Simulation summary

Within rev-vdW-DF2, CF3CHO adsorbed on Ir(100) is found to have a zero-point energy change on adsorption of -0.03 eV, a net Bader charge on the adsorbate of -0.67 e, a work function change on adsorption (one adsorbate per 1.19 nm²) of 0.13 eV and a highest harmonic wavenumber of the adsorbate of 1706 cm-1.